Calculated properties

Formula	Space group	System	experiment	Method	Remark	Result
zinc-blende aluminium phosphide	#216	+1.6% [110] uniaxial strain	-	PBEsol+D3	-	energy relative to the unstrained cell 1.940 meV/atom; uniaxial stress, positive in tension 1.877 GPa
In5P2Sb3	I-4m2	-	-	SevenNet-0 (machine-learned potential)	-	lowest optical phonon at the zone centre (negative if imaginary) 30.08 cm⁻¹
LiYZnP2	Pmmm	-	-	PET-OMAD-S (machine-learned potential)	-	volume 16.2 Å³/atom
14H-silicon carbide	#156	external pressure of 7.5 GPa	SiC (phase not stated) at ambient pressure: electron mass = 0.6 m_e	DFT (PBE)	-	mean electron mass 0.47 m_e
HfGe2Si3N8	#5	biaxial ε_∥ = -3%, (001) plane	-	MACE-MPA-0 (machine-learned potential)	-	volume 10.7 Å³/atom
zinc orthostannate (Zn2SnO4)	#55	-	Zn2SnO4 (Fd-3m): electron mass = 0.23 m_e	DFT (r2SCAN)	-	mean electron mass 0.21 m_e
wurtzite zinc sulphide	-	wurtzite-type initial configuration	-	PBE+D3(BJ)	doubtful: it includes the strain energy of another functional's geometry	energy relative to the P63mc (form 1) structure 2.77 meV/atom
rutile stannic oxide	#136	[100] axis strained by +1.5%, remaining dimensions unchanged	-	DFT (PBEsol)	-	uniaxial stress, positive in tension 3.394 GPa